Computed values

| compound | symmetry | system | functional | remark | result |
|---|---|---|---|---|---|
| 4H-SiC | P63mc | vacancy of Si next to interstitial F, on the quasi-cubic site of Si, net spin 1 μB at charge -2 and 0 μB at charge -3 | DD-r²SCAN + one-dimensional multiphonon theory with HSE06 coupling | such values missed their lab check badly, and real capture can be far faster | electron capture cross section by direct multiphonon emission at 300 K for the defect in charge state -2 4.9e-19 cm² |
| beta-Si3N4 | P63/m | Mg on Si's site next to Si on N's site, on the N site with 3 Si neighbours at a mean 1.74 Å, net spin 0 μB at charge -1 and 1 μB at charge -2, in a metastable form at charge -1 | r²SCAN + one-dimensional multiphonon theory with HSE06 coupling | from an extrapolated curve; depends on where the coupling is taken; such values missed their lab check badly, and real capture can be far faster | electron capture cross section by direct multiphonon emission at 300 K for the defect in charge state -1 2.2e-18 cm² |
| wurtzite AlN | P63mc | Zn on Al's site next to a vacancy of N, net spin 0 μB at charge +2 and 1 μB at charge +1 | HISS + one-dimensional multiphonon theory with HSE06 coupling | such values missed their lab check badly, and real capture can be far faster | direct nonradiative multiphonon hole capture cross section at T = 300 K, initial charge state +1 2e-19 cm² |
| bixbyite indium(III) oxide | - | defect pair of substitutional N on the O site and a H interstitial defect, net spin moment: 1 μB for charge +3, 0 μB for charge +2, metastable defect configuration for charge +2 | HISS + one-dimensional multiphonon theory with HSE06 coupling | it has rearranged away from the named sites; one charge is never the lowest (negative U); the pair isn't bound at some charges; the carrier changes its orbital on the way; other routes probably dominate; such values missed their lab check badly, and real capture can be far faster | electron capture cross section by direct multiphonon emission at 300 K for the defect in charge state +3 1.1e-14 cm² |
| baddeleyite-type hafnia | - | defect pair of substitutional S on the O site and the O vacancy, 3-fold Hf-coordinated O site (mean distance 2.08 Å) and 3-fold Hf-coordinated O site (mean distance 2.08 Å), total magnetic moment 1 μB for q = +3 and 0 μB for q = +2, metastable configuration for q = +3 | r²SCAN + one-dimensional multiphonon theory with HSE06 coupling | it has rearranged away from the named sites; one charge is never the lowest (negative U); the host also self-traps holes; other routes probably dominate; the repulsion is overstated; depends on where the coupling is taken; such values missed their lab check badly, and real capture can be far faster | direct nonradiative multiphonon hole capture cross section at T = 300 K, initial charge state +2 1.6e-24 cm² |
| beta-Ga2O3 | C2/m | Al on Ga's site next to a vacancy of O, on the Ga site with 6 O neighbours at a mean 2.00 Å and the O site with 4 Ga neighbours at a mean 2.01 Å, net spin 0 μB at charge +2 and 1 μB at charge +1, in a metastable form at charge +1 | HISS + one-dimensional multiphonon theory with HSE06 coupling | one charge is never the lowest (negative U); it has rearranged away from the named sites; the pair isn't bound at some charges; from an extrapolated curve; near or past the s-wave limit, so it only shows fast capture; such values missed their lab check badly, and real capture can be far faster | electron capture cross section by direct multiphonon emission at 300 K for the defect in charge state +2 4.3e-12 cm² |
| monoclinic InGaZnO4 (IGZO) | No. 10 | defect pair of substitutional Al on the Ga site and the Zn vacancy, cation-ordered structure, total magnetic moment 1 μB for q = -1 and 0 μB for q = -2 | r²SCAN + one-dimensional multiphonon theory with HSE06 coupling | one charge is never the lowest (negative U); such values missed their lab check badly, and real capture can be far faster | electron capture cross section by direct multiphonon emission at 300 K for the defect in charge state -1 5.9e-22 cm² |
| GaN (gallium(III) nitride) | - | defect pair of substitutional As on the N site and substitutional F on the N site, net spin moment: 0 μB for charge +2, 1 μB for charge +1, metastable defect configuration for charge +2 | DD-r²SCAN + one-dimensional multiphonon theory with HSE06 coupling | one charge is never the lowest (negative U); one vibration describes it poorly; from an extrapolated curve; near or past the s-wave limit, so it only shows fast capture; such values missed their lab check badly, and real capture can be far faster | electron capture cross section by direct multiphonon emission at 300 K for the defect in charge state +2 2.5e-12 cm² |